Calculated properties

| crystal | space group | system | method | result |
|---|---|---|---|---|
| cubic Sr$_{2}$RuH$_{6}$ | Fm$\bar{3}$m | - | r²SCAN | lowest optical phonon at the zone centre (negative if imaginary) 136.2 cm⁻¹; mean electronic relative permittivity 4.002; long-wavelength refractive index (mean over directions) 2.001; birefringence (extraordinary less ordinary index) 0.000 |
| cubic Ag$_{7}$Si | Fm$\bar{3}$m | - | GGA-PBEsol | lowest optical phonon at the zone centre (negative if imaginary) 19.56 cm⁻¹ |
| LaFBrI | R3m | - | r2SCAN+D3(BJ) | lowest optical phonon at the zone centre (negative if imaginary) 75.55 cm⁻¹ |
| cubic BaFeO$_{3}$ | Pm$\bar{3}$m | (111)-plane biaxial strain: +2.4% | HISS | lowest optical phonon at the zone centre (negative if imaginary) 87.95 cm⁻¹ |
| trigonal Tl$_{2}$ZrF$_{6}$ | P$\bar{3}$m1 | at 5 gigapascals | r²SCAN | lowest optical phonon at the zone centre (negative if imaginary) 54.32 cm⁻¹; mean electronic relative permittivity 3.150; long-wavelength refractive index (mean over directions) 1.775; birefringence (extraordinary less ordinary index) -0.044 |
| triclinic LiS$_{8}$ | P$\bar{1}$ | at 4.5 gigapascals | r2SCAN+D3(BJ) | lowest optical phonon at the zone centre (negative if imaginary) 52.75 cm⁻¹ |
| Ta2W4Mo | R-3m | - | GGA-PBEsol | lowest optical phonon at the zone centre (negative if imaginary) 133.5 cm⁻¹; resistivity from phonons at 300 K (in the basal plane) 4.297 μΩ cm; resistivity from phonons at 300 K (along c) 5.226 μΩ cm; electron-phonon coupling constant λ 0.190; electrons' mean free path at 300 K 22.74 nm |
| PdSe2F | C2221 | +1% uniaxial strain along [100] | r²SCAN | lowest optical phonon at the zone centre (negative if imaginary) 61.00 cm⁻¹ |
| ReIr5 | Cmmm | +3% biaxial strain in the (001) plane, other dimensions held | r²SCAN | lowest optical phonon at the zone centre (negative if imaginary) 49.94 cm⁻¹ |
| Ba2ZnO2Cl2 | C2/m | - | r2SCAN+D3(BJ)-ATM | lowest optical phonon at the zone centre (negative if imaginary) 79.01 cm⁻¹; mean electronic relative permittivity 3.304; long-wavelength refractive index (mean over directions) 1.818 |
| orthorhombic TaMo$_{5}$ | Cmmm | - | GGA-PBEsol | lowest optical phonon at the zone centre (negative if imaginary) 161.8 cm⁻¹ |
| rhombohedral Mg$_{2}$IrCu$_{3}$ | R$\bar{3}$m | - | HSE | lowest optical phonon at the zone centre (negative if imaginary) 72.30 cm⁻¹ |